First-principles data

α-cristobalite SiO$_{2}$(101) with 4.9 × 10¹⁴ NH$_{2}$ cm⁻², etch step (*O)SiF3 + HF(g) + H2O(g) → *OH + H2O(g) + SiF4(g) (HF breaking the last Si-O back bond, with H2O as the proton's relay; once the site has reacted with 2 HF), 1.63 nm² slab model
functional: HSE06-D3(BJ)//r2SCAN+rVV10
remark: not checked against measurements; a better way to the gas may need less; the surface is metastable, as it has a lower form
ΔE$_{des}$ for removal of both gas-phase products: 0.85 eV